DFT results

crystal, space group, theory, remark, highest optical phonon frequency at Γ [cm-1]
L21 MgNi2Sb, -, PBEsol, without LO-TO splitting, 284
NaLuPo2, R-3m, r2SCAN, without LO-TO splitting, 148